methylated a-SiO2 slab modeling SiOCH, bearing 2.8 Si-CH3 groups and 1.4 OH groups per nm², benzaldehyde adsorbed, 1.45 nm² surface unit cell, gas-phase pressure of 10 Pa | transition-state theory on ωB97M-V//r²SCAN+rVV10 (remark: not checked against measurements; a lower, reacted state exists; one patch of a glass that a learned potential made; the slab may have a lower form) | log10(equilibrium coverage) of the molecularly adsorbed species at 250 °C, as a fraction of sites and with reactions neglected -5.8